Simulation summary

HSE06 gives tetragonal AgAlCaLa [P4mm, tetragonal] (constrained to the CaMgLaAg lattice) (remark: doubtful) a density of states within about 0.2 eV of the Fermi level of 0.429 states/eV per atom and a mean Fermi velocity of 3.737 10⁵ m/s.

HSEsol predicts that trigonal diindium selenide [P3̄m1, trigonal] (-1% (112̄0) biaxial strain) has a density of states within about 0.2 eV of the Fermi level of 0.275 states/eV per atom and a mean Fermi velocity of 9.278 10⁵ m/s.

LDA predicts that TiIrRhIn [I-4m2] (-1% biaxial strain in the (001) plane) has a density of states within about 0.2 eV of the Fermi level of 0.317 states/eV per atom, a mean Fermi velocity of 6.377 10⁵ m/s, an energy relative to the unstrained cell of 2.745 meV/atom and a mean in-plane stress, positive in tension of -2.744 GPa.

HSEsol+SOC gives tetragonal Mo₅Nb₃ [P4mm, tetragonal] (remark: doubtful) a density of states within about 0.2 eV of the Fermi level of 0.429 states/eV per atom.